Formula & Symmetry & System & Method & Remark & Result \\
\hline
Cl2ORu & - & atomically thin sheet, at an in-plane biaxial strain of -1% & RPBE & - & density of states within about 0.4 eV of the Fermi energy 0.257 states/eV per atom \\
ordered Ta0.5Nb0.5C & P-6m2 & tungsten at the tantalum position (W_Ta), on 1 of 8 sublattice sites & GGA-PBEsol & - & density of states within about 0.4 eV of the Fermi energy 0.400 states/eV per atom \\
cobalt aluminide & R-3m & ruthenium at the cobalt position (Ru_Co), on 1 of 16 sublattice sites & optB88-vdW & - & density of states within about 0.4 eV of the Fermi energy 0.958 states/eV per atom; electron spin polarization in an energy window around EF -15.24 %; max. atomic spin moment ms 0.488 μB \\
As2Ba3P3Pd6Sb & Cm & - & GGA-PBE & - & density of states within about 0.4 eV of the Fermi energy 0.400 states/eV per atom \\
molybdenum mononitride & P6_3/mmc & oxygen at the nitrogen position (O_N), with 6.25% oxygen & GGA-PBEsol & - & density of states within about 0.4 eV of the Fermi energy 0.444 states/eV per atom \\
YAgPb & P-62m & - & DFT-LDA & doubtful: the average over energy may be far from the value at the Fermi level itself, and can even change the other way & density of states within about 0.4 eV of the Fermi energy 0.248 states/eV per atom \\
Ta6CN2 & P312 & neutral Ta vacancy, 27-atom cell & GGA-PBE & - & density of states within about 0.4 eV of the Fermi energy 0.372 states/eV per atom \\
CN2RuTi2 & Imm2 & - & GGA-PBEsol & doubtful: it relaxed to a cell whose proportions differ from the given one's by over 8% & density of states within about 0.4 eV of the Fermi energy 0.258 states/eV per atom \\
Cu4KS3 & P4/mmm & - & LAK & - & density of states within about 0.4 eV of the Fermi energy 0.508 states/eV per atom \\
MoS4Zr & P-6m2 & chlorine at the sulfur position (Cl_S) (next to 3 Zr), doped at 1 in 16, biaxially strained by -1.6% in the (0001) plane & GFN1-xTB (tight binding) & - & density of states within about 0.4 eV of the Fermi energy 0.271 states/eV per atom \\
PtAu & P4/mmm & - & SCAN & doubtful & density of states within about 0.4 eV of the Fermi energy 0.731 states/eV per atom \\
CuPt & P4/mmm & neutral H interstitial, 24-atom cell & r²SCAN+rVV10 & - & density of states within about 0.4 eV of the Fermi energy 0.647 states/eV per atom \\
Al5Cu3 & Pmm2 & gallium at the aluminum position (Ga_Al) (site 3 of 4), with 20% gallium & GGA-PBE & - & density of states within about 0.4 eV of the Fermi energy 0.328 states/eV per atom \\
La2ScTl9 & P-3m1 & - & WC & - & density of states within about 0.4 eV of the Fermi energy 0.567 states/eV per atom \\
Hf6O & P-31c & carbon at the oxygen position (C_O), with 12.5% carbon & r²SCAN & - & density of states within about 0.4 eV of the Fermi energy 0.517 states/eV per atom \\
VCr & Pm-3m & - & PW91 & - & density of states within about 0.4 eV of the Fermi energy 0.894 states/eV per atom \\
Mo3TaW4 & Pm & - & GGA-PBE & - & density of states within about 0.4 eV of the Fermi energy 0.543 states/eV per atom; mixing energy relative to WMo and WTa in the Ama2 structure -23.80 meV per atom \\
TaVN2 & P3 & - & GGA-PBEsol & - & density of states within about 0.4 eV of the Fermi energy 0.317 states/eV per atom \\
Al3CuNi & P3m1 & cobalt at the nickel position (Co_Ni), on 1 of 6 sublattice sites & GGA-PBE & - & density of states within about 0.4 eV of the Fermi energy 0.214 states/eV per atom \\
PdNiGe & Pmn21 & neutral Ge-on-Pd antisite (site 1 of 2), 24-atom cell & GGA-PBE & - & density of states within about 0.4 eV of the Fermi energy 0.430 states/eV per atom \\
PtCuAl3 & P3m1 & - & DFT-LDA & - & density of states within about 0.4 eV of the Fermi energy 0.211 states/eV per atom \\
CrTaC2 & P-6 & - & LDA (VWN) & - & density of states within about 0.4 eV of the Fermi energy 0.467 states/eV per atom \\
C5NbTa2Ti2 & R3m & - & WC & - & density of states within about 0.4 eV of the Fermi energy 0.300 states/eV per atom \\
Pt3Hg & Pm-3m & Au substituting for Hg, 1 in 8 & LAK & - & density of states within about 0.4 eV of the Fermi energy 0.833 states/eV per atom \\
CeMg2Si2-type As2BaPd2 & - & potassium at the barium position (K_Ba), with 16.7% potassium & GGA-PBEsol & - & density of states within about 0.4 eV of the Fermi energy 0.546 states/eV per atom \\
Bi3Na & P6_3/mmc & - & rev-vdW-DF2 & - & density of states within about 0.4 eV of the Fermi energy 0.415 states/eV per atom \\
C3NbTa2 & P-3m1 & - & GGA-PBEsol & - & density of states within about 0.4 eV of the Fermi energy 0.320 states/eV per atom \\
GeSSe & P-3m1 & neutral sulfur-on-germanium antisite (S_Ge) (next to 6 Se), periodic cell with 54 atoms & r²SCAN+D3(BJ) & - & density of states within about 0.4 eV of the Fermi energy 0.140 states/eV per atom \\
CoCrFeSi & F-43m & - & GGA-PBE & doubtful & density of states within about 0.4 eV of the Fermi energy 0.885 states/eV per atom; electron spin polarization in an energy window around EF 10.36 %; max. atomic spin moment ms 2.345 μB \\
C3GeSi4 & P-43m & antimony at the carbon position (Sb_C), on 1 of 12 sublattice sites & GGA-PBE & - & density of states within about 0.4 eV of the Fermi energy 0.070 states/eV per atom \\
ordered Sn0.5Ge0.5Se2 & P-3m1 & - & PBE+D3(BJ) & - & density of states within about 0.4 eV of the Fermi energy 0.271 states/eV per atom \\
W3MoGeSi7 & Pmm2 & neutral Ge-on-W antisite (next to 1 Ge and 9 Si), 24-atom cell & GGA-PBE & - & density of states within about 0.4 eV of the Fermi energy 0.279 states/eV per atom \\